Simulation summary

Formula  Space group  Functional  Cell volume per atom [Å^3/atom]
orthorhombic AgCu3Al8  C222, #21  r²SCAN  15.1
orthorhombic Cu2ScInS4  P222_1, #17  HSE  21.4
NbPd3Ge2  P63/mmc  r²SCAN  15.5
orthorhombic Mn4GaTl  Cmmm, #65  r²SCAN  13.0